Computed values

tetragonal zirconia
functional: MACE-MPA-0+D3(BJ) (machine-learned potential)
E$_{form}$: -3.6 eV per atom
lab value: ZrO2 (α, monoclinic, P21/c): formation enthalpy -3.8022 eV/atom (single crystal, 298.15 K)